{"compound": "orthorhombic Cu3MnO4", "space_group": "Fmmm, #69", "method": "rMS-RPBEl", "remark": "doubtful: it includes the strain energy of another functional's geometry", "mixing energy relative to CuO and MnO in the P42/mmc structure [meV/atom]": -67.54}